First-principles data

formula	symmetry	method	bandwidth of hyperbolic dispersion [eV]	chroma √(a*² + b*²)	lightness L*	CIE a*	b* value	minimum principal-axis plasma energy ħω_p,min [eV]
hexagonal Laves phase Os2Y	-	DFT (r2SCAN)	0.00	4	83	3	3	3.79
Re4Mo3WTi2	R-3m	DFT (r2SCAN)	0.00	1	80	0.00	1	4.17
HfCuSi2	P4/nmm	r²SCAN+rVV10	0.00	3	77	1	2	3.73
IrRhO4	P21/c	DFT (r2SCAN)	0.00	18	52	8	-16	3.03
Cu2CaAs2	I4/mmm	DFT (r2SCAN)	0.00	1	71	0.00	-1	3.92
Y3SeI2	R-3m	r²SCAN+rVV10	0.00	13	83	-6	11	3.64
AlInPt	Cmce	DFT (r2SCAN)	0.00	5	83	4	3	5.54
CaAlSi	I41md	DFT (r2SCAN)	0.00	4	69	4	-1	3.60